{"formula": "BaZnS2 (barium zinc sulfide)", "sg": "#62", "case": "temperature: 600, bands: hse06, doping: 19", "xc": "Boltzmann transport at a constant relaxation time (r2SCAN's bands fitted to HSE06's, with spin-orbit coupling)", "CRTA Seebeck coefficient α at n_h = 10¹⁹ cm⁻³ and T = 600 K [μV K⁻¹]": 415, "conductivity effective mass m*_c for 10¹⁹ cm⁻³ p-type doping at 600 K [m0]": 0.79, "Fermi surface complexity factor at a hole concentration of 10¹⁹ cm⁻³ and 600 K": 2.0, "power factor S²σ at optimal hole doping at 600 K for a relaxation time of 10 fs [μW/(cm K²)]": 20.5, "maximum p-type power factor along the best axis at 600 K (τ = 10 fs) [μW/(cm K²)]": 51.7, "p-type power factor anisotropy at 600 K (best-axis peak over worst-axis value at the same doping)": 18.9}
{"formula": "CdAlSbSe", "sg": "#160", "case": "temperature: 600, bands: hse06, doping: 19", "xc": "Boltzmann transport at a constant relaxation time (r2SCAN's bands fitted to HSE06's, with spin-orbit coupling)", "CRTA Seebeck coefficient α at n_h = 10¹⁹ cm⁻³ and T = 600 K [μV K⁻¹]": 283, "conductivity effective mass m*_c for 10¹⁹ cm⁻³ p-type doping at 600 K [m0]": 0.38, "Fermi surface complexity factor at a hole concentration of 10¹⁹ cm⁻³ and 600 K": 1.3, "power factor S²σ at optimal hole doping at 600 K for a relaxation time of 10 fs [μW/(cm K²)]": 10.0, "maximum p-type power factor along the best axis at 600 K (τ = 10 fs) [μW/(cm K²)]": 14.3, "p-type power factor anisotropy at 600 K (best-axis peak over worst-axis value at the same doping)": 9.7}
{"formula": "HgGa4Sb4Te", "sg": "#8", "case": "temperature: 600, bands: hse06, doping: 19", "xc": "Boltzmann transport at a constant relaxation time (r2SCAN's bands fitted to HSE06's, with spin-orbit coupling)", "CRTA Seebeck coefficient α at n_h = 10¹⁹ cm⁻³ and T = 600 K [μV K⁻¹]": 303, "conductivity effective mass m*_c for 10¹⁹ cm⁻³ p-type doping at 600 K [m0]": 0.37, "Fermi surface complexity factor at a hole concentration of 10¹⁹ cm⁻³ and 600 K": 1.7, "power factor S²σ at optimal hole doping at 600 K for a relaxation time of 10 fs [μW/(cm K²)]": 13.0, "maximum p-type power factor along the best axis at 600 K (τ = 10 fs) [μW/(cm K²)]": 15.4, "p-type power factor anisotropy at 600 K (best-axis peak over worst-axis value at the same doping)": 1.4}
{"formula": "RhSnS (rhodium tin sulfide)", "sg": "#14", "case": "temperature: 600, bands: hse06, doping: 19", "xc": "Boltzmann transport at a constant relaxation time (r2SCAN's bands fitted to HSE06's, with spin-orbit coupling)", "CRTA Seebeck coefficient α at n_h = 10¹⁹ cm⁻³ and T = 600 K [μV K⁻¹]": 392, "conductivity effective mass m*_c for 10¹⁹ cm⁻³ p-type doping at 600 K [m0]": 0.47, "Fermi surface complexity factor at a hole concentration of 10¹⁹ cm⁻³ and 600 K": 3.6, "power factor S²σ at optimal hole doping at 600 K for a relaxation time of 10 fs [μW/(cm K²)]": 29.9, "maximum p-type power factor along the best axis at 600 K (τ = 10 fs) [μW/(cm K²)]": 33.7, "p-type power factor anisotropy at 600 K (best-axis peak over worst-axis value at the same doping)": 1.2}
{"formula": "La2MgNiO6 (lanthanum magnesium nickel oxide)", "sg": "#148", "case": "temperature: 600, bands: hse06, doping: 19", "xc": "Boltzmann transport at a constant relaxation time (r2SCAN's bands fitted to HSE06's, with spin-orbit coupling)", "CRTA Seebeck coefficient α at n_h = 10¹⁹ cm⁻³ and T = 600 K [μV K⁻¹]": 529, "conductivity effective mass m*_c for 10¹⁹ cm⁻³ p-type doping at 600 K [m0]": 2.61, "Fermi surface complexity factor at a hole concentration of 10¹⁹ cm⁻³ and 600 K": 1.3, "power factor S²σ at optimal hole doping at 600 K for a relaxation time of 10 fs [μW/(cm K²)]": 30.9, "maximum p-type power factor along the best axis at 600 K (τ = 10 fs) [μW/(cm K²)]": 41.3, "p-type power factor anisotropy at 600 K (best-axis peak over worst-axis value at the same doping)": 1.6}
{"formula": "K2Ni3Se4", "sg": "Fddd", "case": "temperature: 600, bands: hse06, doping: 19", "xc": "Boltzmann transport at a constant relaxation time (r2SCAN's bands fitted to HSE06's, with spin-orbit coupling)", "CRTA Seebeck coefficient α at n_h = 10¹⁹ cm⁻³ and T = 600 K [μV K⁻¹]": 473, "conductivity effective mass m*_c for 10¹⁹ cm⁻³ p-type doping at 600 K [m0]": 0.92, "Fermi surface complexity factor at a hole concentration of 10¹⁹ cm⁻³ and 600 K": 3.1, "power factor S²σ at optimal hole doping at 600 K for a relaxation time of 10 fs [μW/(cm K²)]": 30.7, "maximum p-type power factor along the best axis at 600 K (τ = 10 fs) [μW/(cm K²)]": 46.8, "p-type power factor anisotropy at 600 K (best-axis peak over worst-axis value at the same doping)": 318.8}
{"formula": "ordered SnTe0.25S0.75", "sg": "#6", "case": "temperature: 600, bands: hse06, doping: 19", "xc": "Boltzmann transport at a constant relaxation time (r2SCAN's bands fitted to HSE06's, with spin-orbit coupling)", "CRTA Seebeck coefficient α at n_h = 10¹⁹ cm⁻³ and T = 600 K [μV K⁻¹]": 323, "conductivity effective mass m*_c for 10¹⁹ cm⁻³ p-type doping at 600 K [m0]": 0.41, "Fermi surface complexity factor at a hole concentration of 10¹⁹ cm⁻³ and 600 K": 1.8, "power factor S²σ at optimal hole doping at 600 K for a relaxation time of 10 fs [μW/(cm K²)]": 11.7, "maximum p-type power factor along the best axis at 600 K (τ = 10 fs) [μW/(cm K²)]": 25.1, "p-type power factor anisotropy at 600 K (best-axis peak over worst-axis value at the same doping)": 70.7}
{"formula": "AlS (aluminum sulfide)", "sg": "#194", "case": "temperature: 600, bands: hse06, doping: 19", "xc": "Boltzmann transport at a constant relaxation time (r2SCAN's bands fitted to HSE06's, with spin-orbit coupling)", "CRTA Seebeck coefficient α at n_h = 10¹⁹ cm⁻³ and T = 600 K [μV K⁻¹]": 445, "conductivity effective mass m*_c for 10¹⁹ cm⁻³ p-type doping at 600 K [m0]": 0.77, "Fermi surface complexity factor at a hole concentration of 10¹⁹ cm⁻³ and 600 K": 3.0, "power factor S²σ at optimal hole doping at 600 K for a relaxation time of 10 fs [μW/(cm K²)]": 25.4, "maximum p-type power factor along the best axis at 600 K (τ = 10 fs) [μW/(cm K²)]": 58.5, "p-type power factor anisotropy at 600 K (best-axis peak over worst-axis value at the same doping)": 6.4}
{"formula": "2H-GaS", "case": "temperature: 600, bands: hse06, doping: 19", "xc": "Boltzmann transport at a constant relaxation time (r2SCAN's bands fitted to HSE06's, with spin-orbit coupling)", "CRTA Seebeck coefficient α at n_h = 10¹⁹ cm⁻³ and T = 600 K [μV K⁻¹]": 370, "conductivity effective mass m*_c for 10¹⁹ cm⁻³ p-type doping at 600 K [m0]": 0.56, "Fermi surface complexity factor at a hole concentration of 10¹⁹ cm⁻³ and 600 K": 2.0, "power factor S²σ at optimal hole doping at 600 K for a relaxation time of 10 fs [μW/(cm K²)]": 16.0, "maximum p-type power factor along the best axis at 600 K (τ = 10 fs) [μW/(cm K²)]": 35.3, "p-type power factor anisotropy at 600 K (best-axis peak over worst-axis value at the same doping)": 5.6}
{"formula": "chalcopyrite CuGaTe2", "sg": "#122", "case": "temperature: 600, bands: hse06, doping: 19", "xc": "Boltzmann transport at a constant relaxation time (r2SCAN's bands fitted to HSE06's, with spin-orbit coupling)", "CRTA Seebeck coefficient α at n_h = 10¹⁹ cm⁻³ and T = 600 K [μV K⁻¹]": 329, "conductivity effective mass m*_c for 10¹⁹ cm⁻³ p-type doping at 600 K [m0]": 0.43, "Fermi surface complexity factor at a hole concentration of 10¹⁹ cm⁻³ and 600 K": 1.8, "power factor S²σ at optimal hole doping at 600 K for a relaxation time of 10 fs [μW/(cm K²)]": 15.4, "maximum p-type power factor along the best axis at 600 K (τ = 10 fs) [μW/(cm K²)]": 15.5, "p-type power factor anisotropy at 600 K (best-axis peak over worst-axis value at the same doping)": 1.0}
{"formula": "InSbSe", "sg": "Pnma", "case": "temperature: 600, bands: hse06, doping: 19", "xc": "Boltzmann transport at a constant relaxation time (r2SCAN's bands fitted to HSE06's, with spin-orbit coupling)", "CRTA Seebeck coefficient α at n_h = 10¹⁹ cm⁻³ and T = 600 K [μV K⁻¹]": 402, "conductivity effective mass m*_c for 10¹⁹ cm⁻³ p-type doping at 600 K [m0]": 0.71, "Fermi surface complexity factor at a hole concentration of 10¹⁹ cm⁻³ and 600 K": 2.0, "power factor S²σ at optimal hole doping at 600 K for a relaxation time of 10 fs [μW/(cm K²)]": 20.2, "maximum p-type power factor along the best axis at 600 K (τ = 10 fs) [μW/(cm K²)]": 25.5, "p-type power factor anisotropy at 600 K (best-axis peak over worst-axis value at the same doping)": 1.8}
{"formula": "ordered Mg0.25Hg0.25Cd0.5Te", "sg": "#121", "case": "temperature: 600, bands: hse06, doping: 19", "xc": "Boltzmann transport at a constant relaxation time (r2SCAN's bands fitted to HSE06's, with spin-orbit coupling)", "CRTA Seebeck coefficient α at n_h = 10¹⁹ cm⁻³ and T = 600 K [μV K⁻¹]": 373, "conductivity effective mass m*_c for 10¹⁹ cm⁻³ p-type doping at 600 K [m0]": 0.61, "Fermi surface complexity factor at a hole concentration of 10¹⁹ cm⁻³ and 600 K": 1.8, "power factor S²σ at optimal hole doping at 600 K for a relaxation time of 10 fs [μW/(cm K²)]": 17.2, "maximum p-type power factor along the best axis at 600 K (τ = 10 fs) [μW/(cm K²)]": 17.5, "p-type power factor anisotropy at 600 K (best-axis peak over worst-axis value at the same doping)": 1.0}